DFT results

With GW (G0W0 from r2SCAN), we obtain for cubic spinel trigermanium tetranitride a calculated E_gap of 3.60 eV.